lanthanum copper oxytelluride [P4/nmm, no. 129] / MS2 / heat of formation: -1.95 eV/atom
xenotime-type scandium orthophosphate / vdW-DF3-opt2 / heat of formation: -3.08 eV/atom